Computed values

Compound  System  Theory  Remark  Result
α-cristobalite SiO2(101) surface with a single-silanol density of 4.9 nm⁻²  reaction O-H* + SiHCl3 → O-SiHCl2* + HCl (first ligand exchange), 1.63 nm² cell  transition-state theory on ωB97M-V//r2SCAN+rVV10 with a CCSD(T) cluster correction  r2SCAN+rVV10 missed its lab check on barriers  log10 r (r in s⁻¹ per free site), from the gas phase at 1 Torr and 100 °C -5.7; log10 r (r in s⁻¹ per free site), from the gas phase at 1 Torr and 200 °C -4.4; log10 r (r in s⁻¹ per free site), from the gas phase at 1 Torr and 300 °C -3.5; log10 r (r in s⁻¹ per free site), from the gas phase at 1 Torr and 400 °C -2.9; log10 k (s⁻¹) for barrier crossing from the adsorbed state, 100 °C 0.1; log10 k (s⁻¹) for barrier crossing from the adsorbed state, 200 °C 2.4
clean Si(001)-2×1 at an in-plane strain of −3.0%  reaction Ge2H6(g) → GeH3* + GeH3* (dissociative adsorption; the two halves go to facing atoms of two dimer rows) at whichever two nearby dimer atoms give the lowest path (bare Si and bare Si), 2.22 nm² cell  transition-state theory on RPBE//r2SCAN+rVV10  r2SCAN+rVV10 missed its lab check on barriers; a state with two lone dangling bonds may have a lower, spin-polarized form  log10 r (r in s⁻¹ per free site), from the gas phase at 1 Torr and 400 °C -5.6; log10 r (r in s⁻¹ per free site), from the gas phase at 1 Torr and 600 °C -3.8; log10 r (r in s⁻¹ per free site), from the gas phase at 1 Torr and 800 °C -2.7; log10 r (r in s⁻¹ per free site), from the gas phase at 1 Torr and 1000 °C -1.9
otherwise H-covered Si(110)  reaction SiH2Cl2(g) → SiHCl2* + H* (dissociative adsorption; SiHCl2 goes to the Ge atom and H to the Si atom) at two bonded surface atoms (bare Si and bare Ge), 1.25 nm² cell  transition-state theory on HSE06-D3(BJ)//r2SCAN+rVV10 with a CCSD(T) cluster correction  r2SCAN+rVV10 missed its lab check on barriers  log10 r (r in s⁻¹ per free site), from the gas phase at 1 Torr and 400 °C -0.4; log10 r (r in s⁻¹ per free site), from the gas phase at 1 Torr and 600 °C 0.0; log10 r (r in s⁻¹ per free site), from the gas phase at 1 Torr and 800 °C 0.3; log10 r (r in s⁻¹ per free site), from the gas phase at 1 Torr and 1000 °C 0.5; log10 k (s⁻¹) for barrier crossing from the adsorbed state, 400 °C 7.7; log10 k (s⁻¹) for barrier crossing from the adsorbed state, 600 °C 8.6
hydrogen-terminated 4H-SiC(0001) surface  reaction CH4(g) + H* → CH3* + H2(g) (exchange with a surface group; the two bonds swap partners) at a surface Si atom, 0.98 nm² cell  transition-state theory on HSE06-D3(BJ)//r2SCAN+rVV10  not checked against measurements  log10 r (r in s⁻¹ per free site), from the gas phase at 1 Torr and 1100 °C -8.1; log10 r (r in s⁻¹ per free site), from the gas phase at 1 Torr and 1350 °C -6.3; log10 r (r in s⁻¹ per free site), from the gas phase at 1 Torr and 1600 °C -4.9